LaPtAs (I41md), (110) in-plane biaxial strain of -1.5%
functional: DFT-r2SCAN
softest optical mode frequency at q = 0 (negative if unstable): 33.14 cm⁻¹

TlGa3Al2N6 (P3m1)
functional: DFT-r2SCAN
conduction-band effective mass: 0.18 m0

LaRuGeSi2 (Fmm2)
functional: PBEsol+DMFT
largest long-lived d-shell local moment in the paramagnetic state: 0.056 Bohr magnetons
largest equal-time local magnetic moment of any d shell: 1.410 Bohr magnetons
mass enhancement m*/m: 1.045

trigonal Se (P3121), -0.75% uniaxial strain along [1-100]
functional: r2SCAN+rVV10
remark: doubtful: it relaxed to a cell whose proportions differ from the given one's by over 8%
ΔE vs. the undeformed cell: 0.054 meV per atom
axial stress under uniaxial loading (tensile positive): -0.085 GPa

AgNi2AlO4 (I-42m), lattice parameters set to AgZn2AlO4 values
functional: DFT-r2SCAN
magnetic moment per atom: 0.5 μ_B/atom

CaZrIr2Al (I-4m2)
functional: r2SCAN+D3(BJ)
E_form: -0.8 eV per atom

CaPbHf2O6 (Imm2), (100) in-plane biaxial strain of +1%
functional: DFT-r2SCAN
lattice parameter a: 5.741 Å
unit cell dimension b: 8.136 Å
c-axis lattice parameter: 5.806 Å
theoretical density: 8.575 g/cm³
nearest-neighbor distance averaged over all atoms: 2.164 Å
smallest first-neighbour distance of lead: 2.546 Å

ZrSn2Se6 (C2/m)
functional: HSE06+D3(BJ)
remark: doubtful
computed VBM–CBM gap: 0.5 eV

ordered Ga0.25Al0.75P0.25Sb0.75 (Cm)
functional: rSCAN
remark: doubtful: it includes the strain energy of another functional's geometry
E_form: -0.3 eV per atom

zinc-blende BeS (F-43m), +1% biaxial strain in the (110) plane
functional: GW (G₀W₀@PBEsol)
computed smallest direct gap: 6.908 eV

Ba2Rh2Al (R-3m)
functional: r2SCAN+SOC
mean atomic volume: 33 A^3/atom

Li2CaSi (F-43m)
functional: evGW@r2SCAN
computed VBM–CBM gap: 0.8 eV